DFT results

[SCAN] A15 Ti3Ir in Pm-3n: local spin moment on Ti = 0.36 Bohr magnetons